DFT results

| Compound | System | Method | Remark | Minimum segregation energy over all sites, relative to a substitutional site in bulk Mo (negative if bound) [eV] |
|---|---|---|---|---|
| Rh at the Σ5 symmetric tilt grain boundary with [001] tilt axis and (310) GB plane in bcc Mo | one impurity atom per 0.78 nm² | DFT (PBEsol) | the same calculation in r2SCAN missed its lab check | -0.83 |